First-principles data

(11-24) twin grain boundary in WC-structured TaN by r²SCAN + Landauer transport (remark: this method missed its lab check on pure metals' clean boundaries; sensitive to the cell, as the crystal has few channels) → specific resistance 557 fΩ m², mean electron reflection probability 93.5 %, Landauer conductance per area 0.001679 ×10¹⁵ S/m²
CHCHO* → HCO* + CH* on Pt(111) by RPBE//rev-vdW-DF2 → activation barrier from the adsorbed reactant 0.92 eV
m-zirconia, C_O-V_O pair, charge -1, spin 1/2, on the O site with 4 Zr at a mean 2.21 Å and the O site with 3 Zr at a mean 2.09 Å, about C1 symmetry, nucleus: Zr with 6 O at 2.04 to 2.28 Å, with the most spin by r²SCAN on HSE06 geometries (remark: hardly checked against measurements for such a metal; the orbital term is left out, and may be large; the isotropic part lacks core polarization; in a test radical the isotropic part was over 25% off the all-electron value) → axial ⁹¹Zr hyperfine coupling b (A∥ = a + 2b) -14.5 MHz
the gas-phase dissociative electron attachment e⁻ + SiCl2(NHMe2) → SiCl(NHMe2) + Cl⁻ by CCSD(T)//ωB97X-D3(BJ) (remark: not checked against measurements) → thermochemical threshold energy at 0 K 0.92 eV
YPdGa (space group Pnma), r2SCAN structure, axes b < a < c by r²SCAN+SOC + Boltzmann transport with a constant mean free path (remark: not checked against measurements) → transverse orbital magnetoresistance Δρ/ρ (averaged over three axes, with field times mean free path at 100 T nm) 3.3 %, transverse orbital magnetoresistance Δρ/ρ (averaged over three axes, with field times mean free path at 1000 T nm) 65 %, longitudinal orbital magnetoresistance Δρ/ρ (averaged over three axes, with field times mean free path at 100 T nm) 1.2 %, longitudinal orbital magnetoresistance Δρ/ρ (averaged over three axes, with field times mean free path at 1000 T nm) 18 %
rutile MgF2 (space group P42/mnm), Hf on Mg's site by r²SCAN with HSE06 band edges (remark: spin-orbit coupling matters here, and is left out; less sure for a partly filled d or f shell; an unsure finite-size correction; the host's gap may be too narrow) → transition level above valence band (+2/+1) 6.06 eV, transition level below conduction band (+2/+1) 3.40 eV
surface reaction SiCl₄* → SiCl₃* + Cl* on the Si-terminated PtSi(011) surface (axes b < a < c) by RPBE//rev-vdW-DF2 → energy of the transition state relative to the gas-phase reactant 1.03 eV
the aqueous conversion of [Mn(OH)3(H2O)3] (octahedral, quintet) to [Mn(OH)3(H2O)] (square planar, quintet), balanced by liquid water by PBE0-D3(BJ)/SMD//B3LYP-D4 with no outer waters (remark: not checked against measurements) → standard Gibbs energy change at 25 °C 6.4 kJ/mol
gaseous SnBr4, name: tin tetrabromide by ωB97M-V//ωB97X-D3(BJ) → Br 4p share of the extra electron's orbital in the relaxed anion 56 %, Sn 5s share of the extra electron's orbital in the relaxed anion 34 %, Sn 5p share of the extra electron's orbital in the relaxed anion 7 %, root-mean-square radius of the extra electron's orbital in the relaxed anion 2.6 Å
dissociative ionization of gaseous ZrF₄(CO) to ZrF₄⁺ + CO + 2e⁻ by electron impact by ωB97M-V//ωB97X-D3(BJ) (remark: not checked against measurements) → thermochemical threshold energy at 0 K 14.08 eV
isolated neutral Co–Mo atom pair, lowest electronic state found, relative to the separate atoms by scalar-relativistic Hartree-Fock (remark: not checked against measurements) → interaction energy (0.6 Å apart) 1001.3 eV, interaction energy (0.7 Å apart) 537.9 eV, interaction energy (0.8 Å apart) 301.1 eV, interaction energy (0.9 Å apart) 176.7 eV, interaction energy (1 Å apart) 107.8 eV, interaction energy (1.1 Å apart) 67.14 eV
hexagonal pentatitanium trisilicide (Ti₅Si₃) (space group P6₃/mcm), tin diffusing by the vacancy mechanism, on Ti's site, paired with a vacancy of Ti by optB86b-vdW on r²SCAN geometries (remark: not checked against measurements) → solute-vacancy binding energy (positive if they attract) 0.32 eV
bare Rh(111), N atom (in C6H18N3Si; bonded to 2 C and Si, and to Rh of the surface; one of 2 alike) of reacted SiH(NMe2)3 (split into C6H18N3Si (on Rh) and H (on Rh)), coverage 1.01 per nm² by r²SCAN ΔSCF on r²SCAN+rVV10 geometries (remark: its lab check passed, but had no case like this; other products may be lower) → core-level N 1s binding energy (from the Fermi level, calibrated to one measured line) 398.98 eV
conversion of the ring species cyclo[C(C)CHCHCHCH]* to cyclo[C(C)CCHCHCH]* with release of H* onto Ru(0001) by r²SCAN+rVV10//rev-vdW-DF2 (remark: the same calculation in rev-vdW-DF2 missed its lab check) → activation barrier from the adsorbed reactant 0.84 eV
B–F cleavage of [BF₃-F]⁻(aq) by OH⁻(aq), 3 further explicit waters, etchant at 1 mol/L, direct path with no adduct by B3LYP-D4/C-PCM (remark: this method missed its lab check; continuum solvation is poor at so high a charge) → Gibbs energy rise at 25 °C (between the two points that set ωB97M-V's barrier) 191.6 kJ/mol
pristine α-Al₂O₃(0001), surface Al atom (bonded to 3 O, and to N of the adsorbate; 0.3 Å above the adsorbate-free surface's top heavy atom; one of 3 alike) beside intact adsorbed Zr(NMe2)4, coverage 0.73 per nm² by r²SCAN+rVV10 → shortest bond length Al-O 1.71 Å, longest bond length Al-O 1.79 Å, bond length Al-N (to the adsorbate) 1.89 Å